{"formula": "MoN2", "sg": "P-6m2", "case": "interstitial Al", "xc": "DFT-r2SCAN", "excess volume of the cell with one added Al atom over the pristine cell [Å^3]": 15.8, "difference in total cell magnetic moment (with minus without one interstitial Al atom) [μ_B]": 0.00}
{"formula": "B7Mg", "sg": "Imma", "case": "point defect Al_i", "xc": "DFT-r2SCAN", "excess volume of the cell with one added Al atom over the pristine cell [Å^3]": 13.3, "difference in total cell magnetic moment (with minus without one interstitial Al atom) [μ_B]": 0.00}
{"formula": "Cr5N6", "sg": "P6_3/mcm", "case": "point defect Al_i", "xc": "DFT-r2SCAN", "excess volume of the cell with one added Al atom over the pristine cell [Å^3]": 11.8, "difference in total cell magnetic moment (with minus without one interstitial Al atom) [μ_B]": 3}
{"formula": "cubic N2Zn3", "case": "point defect Al_i", "xc": "DFT-r2SCAN", "remark": "with one Zn atom pushed out of its site", "excess volume of the cell with one added Al atom over the pristine cell [Å^3]": 20.7}
{"formula": "Co3Ni", "sg": "P6_3/mmc", "case": "point defect Al_i", "xc": "DFT-r2SCAN", "remark": "with one Co atom pushed out of its site", "excess volume of the cell with one added Al atom over the pristine cell [Å^3]": 23.9}
{"formula": "ordered In0.75Al0.25N", "sg": "Cm", "case": "point defect Al_i", "xc": "DFT-r2SCAN", "excess volume of the cell with one added Al atom over the pristine cell [Å^3]": 15.0, "difference in total cell magnetic moment (with minus without one interstitial Al atom) [μ_B]": 0.00}
{"formula": "C3N6Sc2", "sg": "R-3c", "case": "point defect Al_i", "xc": "DFT-r2SCAN", "remark": "with one Sc atom pushed out of its site", "excess volume of the cell with one added Al atom over the pristine cell [Å^3]": -27.8}